With DFT (PBEsol), we obtain for monoclinic (P21/c) Hf0.5Zr0.5O2 with Be on 9.38% of the cation sites and compensating vacancies on 4.69% of the O sites (stress-free, one quasi-random Zr15Hf14Be3O61 cell) (remark: not checked against measurements) a ΔE vs. Pca2_1 of -58.6 meV per formula unit. With r2SCAN+rVV10, we obtain for antipolar orthorhombic (Pbca) HfO$_2$ doped with 18.8 cat.% Yb, charge-compensated by oxygen vacancies on 4.69% of the O sites (stress-free, Hf$_{26}$Yb$_6$O$_{61}$ SQS supercell, one configuration) (remark: not checked against measurements; the polar phase is strongly distorted; a more distorted form of the stress-free polar phase is lower; the antipolar phase is strongly distorted) a ΔE vs. Pca2_1 of -31.1 meV per formula unit. With r2SCAN+rVV10, we obtain for ZrO$_2$ in the antipolar Pbca structure, dual-substituted on the cation sublattice with 12.5% Al and 12.5% Nb (stress-free, Zr$_{24}$Al$_4$Nb$_4$O$_{64}$ SQS supercell, one configuration) (remark: not checked against measurements) a ΔE vs. Pca2_1 of 28.5 meV per formula unit. With DFT (r2SCAN), we obtain for tetragonal (P42/nmc) Hf$_{0.5}$Zr$_{0.5}$O$_2$ co-doped with La on 3.12% and Y on 3.12% of the cation sites, with compensating vacancies on 1.56% of the O sites (stress-free, Hf$_{15}$Zr$_{15}$LaYO$_{63}$ SQS supercell, one configuration) (remark: the same calculation in r2SCAN+rVV10 missed its lab check; the tetragonal cell is distorted, and is tetragonal only on average) a ΔE vs. Pca2_1 of 21.7 meV per formula unit. With r2SCAN+rVV10, we obtain for P42/nmc tetragonal Hf$_{0.5}$Zr$_{0.5}$O$_2$, Lu on 6.25% of cation sites, compensating O vacancies on 1.56% of O sites (stress-free, Hf$_{15}$Zr$_{15}$Lu$_2$O$_{63}$ SQS supercell, one configuration) (remark: this method missed its lab check) a ΔE vs. Pca2_1 of 24.0 meV per formula unit. With HSE06 on r2SCAN+rVV10 geometries, we obtain for monoclinic P21/c HfO$_2$ with 6.25% cation-site Bi doping and 1.56% of O sites vacant for charge compensation (stress-free, Hf$_{30}$Bi$_2$O$_{63}$ SQS supercell, one configuration) (remark: not checked against measurements) a ΔE vs. Pca2_1 of -47.6 meV per formula unit. Calculations on orthorhombic Hf$_{0.5}$Zr$_{0.5}$O$_2$ (Pbcn, nonpolar) doped with 6.25 cation% Ta and 3.12 anion% N (stress-free, Hf$_{15}$Zr$_{15}$Ta$_2$O$_{62}$N$_2$ SQS supercell, one configuration) with DFT (PBEsol) (remark: not checked against measurements) yield a ΔE vs. Pca2_1 of 76.7 meV per formula unit. With HSE06 on r2SCAN+rVV10 geometries, we obtain for monoclinic (P21/c) Hf0.5Zr0.5O2 with Al on 6.25% of the cation sites and compensating vacancies on 1.56% of the O sites (stress-free, one quasi-random Hf15Zr15Al2O63 cell) (remark: not checked against measurements) a ΔE vs. Pca2_1 of -62.3 meV per formula unit. Calculations on (Al, F)-codoped Hf$_{0.5}$Zr$_{0.5}$O$_2$ in the antipolar Pbca structure (3.12% cation and 1.56% anion substitution, respectively) (stress-free, Zr$_{16}$Hf$_{15}$AlO$_{63}$F SQS supercell, one configuration) with DFT (r2SCAN) (remark: not checked against measurements) yield a ΔE vs. Pca2_1 of -0.4 meV per formula unit. With DFT-LDA, we obtain for tetragonal (P42/nmc) Hf$_{0.5}$Zr$_{0.5}$O$_2$ co-doped with La on 6.25% and Ge on 3.12% of the cation sites, with compensating vacancies on 1.56% of the O sites (stress-free, Zr$_{15}$Hf$_{14}$La$_2$GeO$_{63}$ SQS supercell, one configuration) (remark: the same calculation in r2SCAN+rVV10 missed its lab check) a ΔE vs. Pca2_1 of -30.1 meV per formula unit. With HSE06 on r2SCAN+rVV10 geometries, we obtain for Te-doped t-Hf$_{0.5}$Zr$_{0.5}$O$_2$ (P42/nmc, 6.25% Te on cation sites) (stress-free, Hf$_{15}$Zr$_{15}$Te$_2$O$_{64}$ SQS supercell, one configuration) (remark: the same calculation in r2SCAN+rVV10 missed its lab check) a ΔE vs. Pca2_1 of 66.7 meV per formula unit. With HSE06 on r2SCAN+rVV10 geometries, we obtain for a Pbcn-phase HfO$_2$ supercell with 6.25 La and 6.25 Sc substituents per 100 cation sites and 3.12 charge-compensating vacancies per 100 O sites (stress-free, Hf$_{28}$La$_2$Sc$_2$O$_{62}$ SQS supercell, one configuration) (remark: not checked against measurements) a ΔE vs. Pca2_1 of 14.6 meV per formula unit. Calculations on monoclinic P21/c HfO$_2$ with 18.8% cation-site Dy doping and 4.69% of O sites vacant for charge compensation (stress-free, Hf$_{26}$Dy$_6$O$_{61}$ SQS supercell, one configuration) with r2SCAN+rVV10 (remark: not checked against measurements; the polar phase is strongly distorted) yield a ΔE vs. Pca2_1 of 0.7 meV per formula unit. Calculations on antipolar orthorhombic (Pbca) ZrO2 with Al on 6.25% of the cation sites, Ge on 3.12% of the cation sites and compensating vacancies on 1.56% of the O sites (stress-free, one quasi-random Zr29Al2GeO63 cell) with DFT (PBEsol) (remark: not checked against measurements; the polar phase is strongly distorted) yield a ΔE vs. Pca2_1 of 19.7 meV per formula unit. With DFT (PBEsol), we obtain for P21/c HfO$_2$ co-doped with 6.25% Al and 3.12% Ti on the cation sublattice, charge-compensated by vacancies on 1.56% of O sites (stress-free, Hf$_{29}$Al$_2$TiO$_{63}$ SQS supercell, one configuration) (remark: not checked against measurements) a ΔE vs. Pca2_1 of -52.3 meV per formula unit. Calculations on tetragonal (P42/nmc) Hf0.5Zr0.5O2 with Sr on 3.12% of the cation sites and compensating vacancies on 1.56% of the O sites (stress-free, one quasi-random Zr16Hf15SrO63 cell) with r2SCAN+rVV10 (remark: this method missed its lab check; the tetragonal cell is distorted, and is tetragonal only on average) yield a ΔE vs. Pca2_1 of 36.6 meV per formula unit. With r2SCAN+rVV10, we obtain for antipolar orthorhombic (Pbca) Hf$_{0.5}$Zr$_{0.5}$O$_2$ doped with 12.5 cat.% Gd, charge-compensated by oxygen vacancies on 3.12% of the O sites (stress-free, Hf$_{14}$Zr$_{14}$Gd$_4$O$_{62}$ SQS supercell, one configuration) (remark: not checked against measurements) a ΔE vs. Pca2_1 of -1.7 meV per formula unit. Calculations on zirconium-substituted HfO$_2$ in the antipolar Pbca structure with a dopant cation fraction of 25% and plane-by-plane filling of contiguous cation planes normal to the polar cell's b axis (Hf$_{24}$Zr$_8$O$_{64}$ cell at its equilibrium lattice parameters) with HSE06 on r2SCAN+rVV10 geometries (remark: not checked against measurements) yield a ΔE vs. Pca2_1 of -12.0 meV per formula unit. With HSE06 on r2SCAN+rVV10 geometries, we obtain for O-deficient Ge-doped monoclinic Hf$_{0.5}$Zr$_{0.5}$O$_2$ (P21/c), 3.12% of cations replaced by Ge and 1.56% of O sites vacant without charge compensation (stress-free, Zr$_{16}$Hf$_{15}$GeO$_{63}$ SQS supercell, one configuration) (remark: not checked against measurements) a ΔE vs. Pca2_1 of -53.0 meV per formula unit. Calculations on Sn-doped orthorhombic Pbcn HfO$_2$ with 3.12% of cation sites doped (stress-free, Hf$_{31}$SnO$_{64}$ SQS supercell, one configuration) with DFT (PBEsol) (remark: not checked against measurements) yield a ΔE vs. Pca2_1 of 52.0 meV per formula unit. Calculations on non-polar orthorhombic (Pbcn) Hf0.5Zr0.5O2 with Sc on 6.25% of the cation sites, compensating vacancies on 1.56% of the O sites and uncompensated vacancies on 1.56% of the O sites (stress-free, one quasi-random Hf15Zr15Sc2O62 cell) with DFT (PBEsol) (remark: not checked against measurements; an electronic state is unsure) yield a ΔE vs. Pca2_1 of 114.5 meV per formula unit. With HSE06 on r2SCAN+rVV10 geometries, we obtain for antipolar orthorhombic (Pbca) Hf$_{0.5}$Zr$_{0.5}$O$_2$ doped with 6.25 cat.% Cr, charge-compensated by oxygen vacancies on 1.56% of the O sites (stress-free, Hf$_{15}$Zr$_{15}$Cr$_2$O$_{63}$ SQS supercell, one configuration) (remark: not checked against measurements) a ΔE vs. Pca2_1 of -3.1 meV per formula unit. With DFT (r2SCAN), we obtain for P42/nmc HfO$_2$ with 6.25 cation% Si layered plane by plane into adjacent cation planes normal to the polar phase's b-axis (Hf$_{30}$Si$_2$O$_{64}$ cell at its equilibrium lattice parameters) (remark: the same calculation in r2SCAN+rVV10 missed its lab check; the tetragonal cell has distorted in this method) a ΔE vs. Pca2_1 of -9.5 meV per formula unit. With DFT-LDA, we obtain for P42/nmc tetragonal HfO$_2$:(Nb,N), Nb on 6.25% of cation sites, N on 3.12% of anion sites (stress-free, Hf$_{30}$Nb$_2$O$_{62}$N$_2$ SQS supercell, one configuration) (remark: the same calculation in r2SCAN+rVV10 missed its lab check) a ΔE vs. Pca2_1 of 62.1 meV per formula unit.